DFT results

(0001) surface of LaF3, ligand transfer F* + MoO2Cl2 → Cl* + MoO2FCl, which hands Cl to a top La atom (originally bonded to 9 F), A = 1.33 nm² per surface cell / ωB97M-V//r²SCAN+rVV10 (remark: not checked against measurements) / energy of the most strongly bound state found (relative to the separated reactants): -1.62 eV
beta-Ga2O3 (space group C2/m), Fe_Ga center, charge -1, spin 2, on the Ga site with 6 O at a mean 2.00 Å, about Cs symmetry, nucleus: Ga with 6 O at 1.95 to 2.10 Å, 3.11 Å from the atom with the most spin, mean of 2 alike / DFT-HSE06 / quadrupole coupling eQVzz/h of ⁶⁹Ga: 13.5 MHz / field-gradient asymmetry η: 0.32 / net spin on the atom (in its Voronoi cell): 0.001 electrons / net s spin on the atom (in its PAW sphere): 0.001 electrons
amorphous In-Ga-Zn oxide (In:Ga:Zn = 2:3:1), O atom (neighbours Ga at 1.84 Å (which has 4 O), Ga at 1.97 Å (5 O), In at 2.09 Å (6 O)), defect-free, quenched sample 8, 1 eV broadening, energy scale calibrated to ZnO's measured peak / r²SCAN with half a core hole (remark: such values missed their lab check; a learned potential made the glass) / onset of the O K-edge absorption (where the cross-section reaches 0.25 Mb): 532.37 eV / centroid of the O K-edge absorption (over 528 to 548 eV): 538.81 eV / peak energy of the O K-edge absorption (1st of 2 peaks): 534.7 eV / peak energy of the O K-edge absorption (2nd of 2 peaks): 539.0 eV
amorphous InGaO_x (In/Ga = 1/5), 12 O atoms (those within 4 Å of the defect) at an O vacancy holding one H (charge +1; as H on metal; the missing O was bonded to 1 In and 2 Ga; nearest metals Ga at 1.6 Å, In at 2.3 Å, Ga at 2.7 Å, Ga at 2.9 Å and Ga at 3.2 Å) / DFT-r2SCAN (remark: not checked against measurements; a learned potential made the glass; includes a lasting rearrangement of the glass; without the cell's charged background, about 0.2 eV higher per unit of positive charge) / mean initial-state O 1s binding-energy shift (relative to the same atoms without the defect): 0.31 eV
the second transition state in the aqueous cleavage of the Si-H bond of SiH(SiH3)2-H (a cluster model of silicon) by F⁻, 6 further explicit waters, etchant at 1 mol/L, associative path; at this point: Si-H breaks and H transfer / B3LYP-D4/C-PCM / Si-H distance (bond to the leaving group): 2.095 Å / magnitude of the imaginary frequency: 424 cm-1
amorphous InZnO_x (In/Zn = 5/1), In atom (bonded to 4 O; 3.95 Å from the defect) at interstitial H (charge -1; as H on metal; nearest metals In at 1.8 Å, In at 2.3 Å, In at 2.4 Å, In at 3.6 Å and In at 3.7 Å) / LAK on r²SCAN geometries (remark: such values missed their lab check, which had only other elements; a learned potential made the glass; usually not the lowest form at this charge; includes a lasting rearrangement of the glass) / quadrupole coupling C_Q of ¹¹⁵In: 235 MHz
pristine (-111) facet of m-HfO2, one impact of a neutral 25 eV Ar atom, angle of incidence 30° (normal = 0°), 1.97 Å from O 1.0 Å below the top and 0.48 Å from Hf 1.5 Å below the top, 0 K, depth below the topmost host atom, negative for positions above it / r²SCAN molecular dynamics (remark: one trajectory, not a mean) / distance from the projectile to its nearest atom (at 1.2 fs): 3.67 Å / distance from the projectile to its nearest atom (at 7.1 fs): 3.31 Å / distance from the projectile to its nearest atom (at 13 fs): 3.05 Å / distance from the projectile to its nearest atom (at 18.9 fs): 2.67 Å / distance from the projectile to its nearest atom (at 24.9 fs): 2.32 Å / distance from the projectile to its nearest atom (at 30.9 fs): 1.98 Å
chlorinated rutile TiO2(110), with 2.6 terminal Cl and 2.6 bridging Cl per nm², O atom (bonded to Ru, and to Ti of the surface; one of 2 alike) of intact adsorbed RuO4, adsorbed at a surface density of 0.87 × 10¹⁴ per cm² / r²SCAN on r²SCAN+rVV10 geometries / Bader charge of O (ground state): -0.67 e / range of the initial-state O 1s shifts over the like atoms (highest less lowest): 0.07 eV
clean rutile SnO2(110) surface, surface Sn atom (bonded to 5 O, and to O of the adsorbate; 1.4 Å below the adsorbate-free surface's top heavy atom; one of 2 alike) beside reacted acetylacetone (enol) (split into C5H7O2 (on Sn) and H (on O)), adsorbed at a surface density of 0.78 × 10¹⁴ per cm² / PBEsol ΔSCF on r²SCAN+rVV10 geometries (remark: its lab check passed, but had no case like this; other products may be lower) / core-level Sn 3d5/2 binding-energy shift (relative to the substrate's own line): 0.19 eV
periclase (MgO), Na_Mg-B_Mg pair, charge +1, spin 1/2, about C1 symmetry, nucleus: O with 4 Mg at 2.02 to 2.15 Å and 1 Na at 2.27 Å, with the most spin / DD-PBE0 on HSE06 geometries / isotropic ¹⁷O hyperfine coupling a: -42.4 MHz / axial ¹⁷O hyperfine coupling b (A∥ = a + 2b): -123 MHz / quadrupole coupling eQVzz/h of ¹⁷O: -15.9 MHz / net spin on the atom (in its Voronoi cell): 0.831 electrons
gas-phase oxidative addition TaHCp2 + H2O → TaH2Cp2(OH) / ωB97X-D3(BJ) / activation entropy at 298 K and 1 bar (from separated reactants, singlet path): -164.3 J/(mol K) / zero-point contribution to the activation enthalpy (from separated reactants, singlet path): 1.7 kJ/mol
otherwise clean Si(001)-2×1 with rebonded SB steps, reaction SiCl3* → SiCl2* + Cl* (decomposition of an adsorbed fragment; the group's Cl moves to a surface Si atom that is two bonds from its site, and its Si atom bonds to a surface Si atom that is bonded to its site) at two neighbouring rebonded atoms at a step's foot (Si-SiCl3 and Si-Cl), 4.73 nm² cell / transition-state theory on r²SCAN+rVV10 (remark: this method missed its lab check on barriers; a bare dimer is flat rather than buckled in some state; its electronic state is in doubt; the steps were kept buckled, though a level form with spins is lower in some methods) / log10 of the rate constant of crossing the barrier in s⁻¹ (400 °C): 7.0 / log10 of the rate constant of crossing the barrier in s⁻¹ (600 °C): 8.4 / log10 of the rate constant of crossing the barrier in s⁻¹ (800 °C): 9.3 / log10 of the rate constant of crossing the barrier in s⁻¹ (1000 °C): 9.9
α-cristobalite SiO2(101) with 4.9 single silanols per nm², band of the O-H stretch of weakly hydrogen-bonded OH bonded to Si (the higher in wavenumber of 2 such; 3 modes per cell) at the reacting site before the step Al-O-H* + HfCl4 → Al-O-HfCl3* + HCl (earlier: AlMe3 monomer binds at O-H and loses Me as CH4, then H2O replaces the grafted group's Me with OH, releasing CH4 (twice)), 1.6 nm² cell / rev-vdW-DF2 / mean length of the stretching bonds: 0.975 Å
bridged organosilica glass (SiCOH) with 25% CH2 and 75% O bridges (simulated as Si32C16O48H32), reaction Si-C + HBr → Si-Br + H-C of one molecule with one Si-C bond, at one 1.87 Å Si–C linkage selected for a low-energy saddle point, target Si bonded to 2 O and 2 C, leaving C to 2 H and 2 Si, with Si–C–X angles of 109°, 110° and 111° / r²SCAN on r²SCAN+rVV10 geometries (remark: barely checked against measurements; the glass is a bond-switching model; probably about 0.2 eV too low, to judge by coupled cluster on molecules; the highest of 2 saddles) / transition-state energy (relative to the free gas and the empty glass): 1.17 eV / activation barrier (from the molecule's lowest state beside the bond): 1.39 eV
clean (0001) surface of ruthenium, band of the rock of CH2 bonded to C and three Ru (one mode per cell) at the reacting site after the step ZnEt2 → ZnEt* + Et*, A_cell = 1.0 nm² / DFT-PBEsol (remark: not checked against measurements; the product may have lower forms) / infrared intensity (per cell, field normal to the surface): 0.0 km/mol
4H-SiC (space group P63mc), B on Si's site next to C on Si's site, 4H polytype, charge +1, on the Si site with 4 C at 1.88 to 1.89 Å / DFT-r2SCAN / Bader charge of C (one atom 3.0 Å from the defect's centre): -2.60 e / Bader charge of C (one atom 3.4 Å from the defect's centre): -1.90 e / Bader charge of Si (mean over 2 atoms 3.8 Å from the defect's centre): 2.71 e / Bader charge of Si (mean over 2 atoms 4.1 Å from the defect's centre): 2.71 e / Bader charge of Si (one atom 4.4 Å from the defect's centre): 2.72 e